DFT results

[SOGGA] Cs2PdH6 in Fm-3m: hole conductivity effective mass (directional harmonic mean) = 1.707 m_e, G_Hill = 5.56 GPa, E_VRH = 14.68 GPa, second-order elastic constant C11 = 20.83 GPa, second-order elastic constant C12 = 9.91 GPa